First-principles data

mBEEF gives the neutral titanium vacancy (site 5 of 5) in Ti<sub>5</sub>Nb<sub>2</sub>C<sub>6</sub>N [P1] (28-atom simulation cell, with respect to the elemental phases) (remark: doubtful: it includes the strain energy of another functional's geometry) a defect formation energy of 6.75 eV.